Computed values

Formula	Symmetry	Functional	Shear modulus [GPa]	Young's modulus [GPa]
Mn6TmGe6	P6/mmm, #191	DFT (r2SCAN)	99	240
ZrGeSb	P4/nmm, #129	DFT (r2SCAN)	79	190
Cs3CO3F	R-3c, #167	DFT (r2SCAN)	8	22
ordered TlTe0.5S1.5	Pnma, #62	DFT (r2SCAN)	7	19
TiV6Mo5	P3m1	DFT (r2SCAN)	67	181
Ca2RuO4 (dicalcium ruthenate)	P21/c, #14	DFT (r2SCAN)	44	119
CrAsO4 (chromium arsenate)	Pnma, #62	DFT (r2SCAN)	65	163
Ga3Ba4Si	Pmm2, #25	DFT (r2SCAN)	15	38